{"compound": "C diffusion along the Σ9 (221)[1-10] symmetric tilt grain boundary in fcc Rh", "method": "GGA-PBEsol", "remark": "the same calculation in r2SCAN missed its lab check", "carbon interstitial migration energy in the [1-10] direction [eV]": 0.44, "carbon interstitial migration energy in the [11-4] direction [eV]": 2.06}